Compound  Symmetry  System  Functional  Remark  Result  lab value
1T-hafnium(IV) selenide  P-3m1  -  PBE+D3(BJ)  doubtful: the gap is so narrow that the bands may be inverted  hole effective mass mh* harmonically averaged over directions 0.370 m0  -
trigonal C5Si3Ti2  P3m1  -  DFT-LDA  -  electron band mass 0.83 m0  -
MnFe6Co  P4/mmm  -1.5% biaxial strain in the (001) plane  GGA-PBE  -  cell parameter a 5.588 Å; c 2.876 Å; density ρ 8.302 g cm⁻³; mean nearest-neighbour distance 2.439 Å; min. Co–1NN distance 2.452 Å; distance from Co to its farthest first-shell neighbor 2.452 Å  -
rhombohedral FeMnO3  R-3  -  GGA-PBE  -  cell volume per atom 10.0 A^3/atom  -
Hf3TaTi2N6  C2/m  -4.5% biaxial strain in the (001) plane, other dimensions held  GGA-PBEsol  -  density of states N(E) averaged over approximately EF ± 0.4 eV 0.354 states/eV per atom; strain energy per atom 114.0 meV/atom; average in-plane stress (tensile positive) -42.71 GPa  -
trigonal CdMg2O4Zn  P3m1  -  DFT-LDA  -  cell volume per atom 12.7 A^3/atom  -
TbNi4Tl2Si4  I-42m  -  GGA-PBE  -  cell parameter a 6.805 Å; c 7.810 Å  -
cotunnite (PbCl2)  Pnma  +3.6% biaxial strain in the (010) plane, other dimensions held  GGA-PBE  -  electron band mass 0.89 m0  -
orthorhombic CoTe2Zn  Pmmm  -  GGA-PBEsol  -  cell volume per atom 20.0 A^3/atom  -
ZrTi2VSi4  Pmmm  -  PET-OMAD-S (machine-learned potential)  -  heat of formation -0.52 eV/atom  -
elpasolite cesium sodium gadolinium chloride  -  -  PBE+U  -  cell volume per atom 33.0 A^3/atom  -
tetragonal GaIn2Lu  P4/mmm  -  RPBE  without LO-TO splitting  top zone-centre optical mode 141 cm^-1  -
rhombohedral SSb2Te2  R3m  -  revPBE+D3(BJ)  -  cell volume per atom 27.7 A^3/atom  -
monoclinic BiSb3SeTe5  Cm  -1.5% equibiaxial strain in (100)  SevenNet-0+D3(BJ) (machine-learned potential)  -  strain energy per atom 2.304 meV/atom; average in-plane stress (tensile positive) -0.792 GPa  -
WC-type TaC  P-6m2  -  PET-OMat-S (machine-learned potential)  -  C44 77.53 GPa; Poisson's ratio (Voigt–Reuss–Hill average) 0.299; longitudinal sound velocity vl (polycrystalline) 5.663 km s⁻¹; transverse wave speed cT in a polycrystalline solid 3.030 km s⁻¹; elastic-constant Debye temperature TD 445.0 K  TaC (Fm-3m): Debye temperature 489 K (calorimetric, computed per mole of metal atoms only, low-temperature specific heat); TaC (face centered cubic, Fm-3m): Poisson's ratio 0.24
L12 Co3Ti  -  -1% equibiaxial strain in (110)  GGA-PBEsol  doubtful  spin polarization around the Fermi energy -14.18 %; strain energy per atom -3.642 meV/atom  -